Simulation summary

## trigonal Pt$_{2}$TaS$_{3}$Se$_{3}$ [P3m1], neutral Ta vacancy, simulation box of 36 atoms
HSE06+D3(BJ) results
electronic DOS in a window of about ±0.4 eV centered on the Fermi energy: 0.188 states/eV per atom

## Pd3CuZn [Cmcm], neutral Pd vacancy (site 2 of 3), 30-atom cell
optPBE-vdW results
electronic DOS in a window of about ±0.4 eV centered on the Fermi energy: 0.514 states/eV per atom

## TaPt [P4/nmm], (110) surface, 11.8 Å film
hybrid DFT (HSE06) results
work function Φ: 4.8 eV

## t-ZrO$_{2}$
DFT (r2SCAN) results
theoretical bandgap energy: 4.6 eV
experiment: band gap 5.8 eV (tetragonal)

## La6IrCo [R-3], (10-10) surface, 5.9 Å film
hybrid DFT (HSE06) results
theoretical bandgap energy: 0.0 eV

## RuCo2Ni2 [C2/m], (001) surface, 10.6 Å film
hybrid DFT (HSE06) results
remark: doubtful: it includes the strain energy of another functional's geometry
surface formation energy: 2.0 J m⁻²

## rhombohedral WNb$_{2}$B$_{6}$ [R-3m]
PET-OMAD-S (machine-learned potential) results
transverse wave speed c$_{T}$ in a polycrystalline solid: 4.414 km/s
Debye temperature from elastic wave velocities: 701.2 K

## rhombohedral Mo$_{3}$W$_{4}$(11-20) surface [R3m], d$_{slab}$ = 8.9 Å
PET-OMat-S (machine-learned potential) results
surface formation energy: 3.0 J m⁻²

## TiHfSSe$_{3}$, neutral Ti-on-Hf antisite in a sheet, simulation box of 36 atoms
DFT (LDA) results
remark: doubtful
work function Φ: 5.8 eV

## hexagonal Co$_{5}$Ir(10-10) surface [P-62m], d$_{slab}$ = 11.3 Å
DFT (PBEsol) results
work function Φ: 4.5 eV

## orthorhombic Al$_{3}$Pt$_{2}$Ir [Fmmm], substitutional Ge on the Al site (next to 4 Al, 2 Ir and 6 Pt), 1/12 substitution
DFT (PBEsol) results
electronic DOS in a window of about ±0.4 eV centered on the Fermi energy: 0.257 states/eV per atom

## rhombohedral HfSrO$_{3}$ [R-3], neutral interstitial Hf, simulation box of 30 atoms
evGW0@r2SCAN results
theoretical widest gap in the density of states around E$_{F}$: 3.134 eV
theoretical energy separation between the highest filled and lowest empty states: 0.663 eV
experiment: undoped HfSrO3 (cubic perovskite, Pm-3m): band gap 6.1 eV

## orthorhombic perovskite GaLaO$_{3}$
GW (G₀W₀@r2SCAN) results
theoretical widest gap in the density of states around E$_{F}$: 5.665 eV
theoretical energy separation between the highest filled and lowest empty states: 5.665 eV
experiment: band gap 4.4 eV (orthorhombic perovskite)

## orthorhombic Y$_{3}$C(010) surface [Immm], d$_{slab}$ = 9.9 Å
hybrid DFT (HSE06) results
work function Φ: 2.6 eV

## rhombohedral SnGe$_{8}$C [R3m]
hybrid DFT (HSE06) results
electronic DOS in a window of about ±0.2 eV centered on the Fermi energy: 0.051 states/eV per atom

## LaScNi2Sn2 [P-3m1], (10-10) surface, 15.3 Å film
HSE03 results
remark: doubtful: it includes the strain energy of another functional's geometry
surface formation energy: 1.6 J m⁻²

## rhombohedral CuAg$_{2}$Co(11-20) surface [R3m], d$_{slab}$ = 8.1 Å
DFT (PBEsol) results
total magnetic moment per atom: 0.4 μ_B/atom

## hexagonal Co$_{3}$Ru$_{3}$MoW [P-6m2], substitutional Rh on the Ru site, 1/9 substitution
DFT (r2SCAN) results
electronic DOS in a window of about ±0.4 eV centered on the Fermi energy: 0.787 states/eV per atom

## rhombohedral ordered In$_{0.25}$Al$_{0.75}$P [R3m], neutral In-on-P antisite (site 1 of 4), 32-atom simulation cell, with respect to the elemental phases
hybrid DFT (HSE06) results
remark: doubtful: it includes the strain energy of another functional's geometry
formation energy E$_{f}$: 3.4 eV

## trigonal Ag$_{3}$Au$_{2}$La$_{4}$ [P-3m1]
DFT (PBEsol) results
formation energy per atom: -0.4 eV per atom

## tetragonal FeLaGe$_{3}$(100) surface [I4mm], d$_{slab}$ = 8.6 Å
DFT (PBEsol) results
mean nearest-neighbour distance: 2.482 Å
vertical distance between the film's topmost and bottommost nuclei: 6.620 Å
minimum nearest-neighbour distance: 2.269 Å

## Ag2SiTe3 [P21/c], (010) surface, 3.6 Å film
optB88-vdW results
remark: doubtful: it includes the strain energy of another functional's geometry
surface formation energy: 0.4 J m⁻²

## TaVMo [P4/nmm], (100) surface, 4.7 Å film
hybrid DFT (HSE06) results
work function Φ: 3.7 eV

## tetragonal Co$_{2}$HfSc(110) surface [P4/mmm], d$_{slab}$ = 4.4 Å
hybrid DFT (HSE06) results
remark: doubtful
work function Φ: 4.0 eV

## hexagonal CrHfP(10-10) surface [P-62m], d$_{slab}$ = 17.0 Å
DFT (r2SCAN) results
remark: doubtful: it includes the strain energy of another functional's geometry
surface formation energy: 2.1 J m⁻²

## AcFBrI, substitutional Cl on the F site in a sheet, 1/9 substitution
HISS results
E$_{vac}$ − E$_{CBM}$: 2.7 eV

## monoclinic Sc$_{6}$O$_{5}$(010) surface [C2/m], d$_{slab}$ = 4.7 Å
DFT (PBEsol) results
theoretical bandgap energy: 0.0 eV

## monoclinic BiIn$_{3}$Se [P2$_{1}$/m]
PET-MAD-S 1.6 (machine-learned potential) results
formation energy per atom: -0.2 eV per atom

## trigonal GaMnMoC(11-20) surface [P-3m1], d$_{slab}$ = 4.4 Å
DFT (PBEsol) results
total magnetic moment per atom: 0.6 μ_B/atom

## monoclinic BiNi$_{2}$Hf$_{2}$Sb [C2/m]
HSEsol results
remark: doubtful: it includes the strain energy of another functional's geometry
alloy formation enthalpy from the Pmma parent compounds HfNiBi and HfNiSb: -4.107 meV/atom

## IrPTe [Pmn21]
DFT (PBEsol) results
Debye temperature from elastic wave velocities: 371.1 K

## Mg2MnCl6, O substituting for Cl (next to 1 Mg and 2 Mn) in a sheet, 1 in 18
DFT (PBEsol) results
theoretical widest gap in the density of states around E$_{F}$: 1.004 eV
theoretical energy separation between the highest filled and lowest empty states: 0.364 eV